When AgCuIn2Se4(100) surface (space group I-42m) (8.9 Å film) is calculated with HSE06, the electron affinity is 5.11 eV.
When a neutral Sb monovacancy (V_Sb) (site 2 of 2) in ordered Cs0.5K0.5MgSb (space group P4mm) (24-atom cell) is calculated with HSE06, the computed widest gap near the Fermi level is 0.778 eV and the computed gap between filled and empty levels is 0.000 eV.